Simulation summary

DFT (r2SCAN) gives lanthanum copper silver silicide (La2CuAgSi2) (No. 187) a shear modulus of elasticity of 44.5 GPa, a modulus of elasticity of 113 GPa, a Poisson's ratio ν of 0.27, a mass per unit volume of 6.18 g cm⁻³, a B of 81.6 GPa and a universal anisotropy factor AU of 0.31.

r2SCAN+rVV10 shifted to the HSE06 gap predicts that Na3Ba3Bi2As (P-62m) has a no(589 nm) of 3.97 and a refractive index along the c axis at 589 nm of 3.46.

r2SCAN+rVV10 predicts that C15H17NO2S (P-1) has a distance to the convex hull of 164 meV/atom, a cohesive energy of 4.85 eV per atom and a mass per unit volume of 1.36 g cm⁻³.

r2SCAN+rVV10 gives bismuth indium sulfide (BiIn3S4) (No. 9) an In 5p orbital occupancy per atom of 1.5, a S 3p orbital occupancy per atom of 4.6 and a mean energy of the filled sulfur 3p states measured from the valence band edge of -2.71 eV.